Computed values

Within DFT-r2SCAN, the tetragonal Pb5SSe2Te2 (010) surface (I4mm, no. 107) (thickness t = 9.3 Å) is found to have an ionisation energy of 4.62 eV.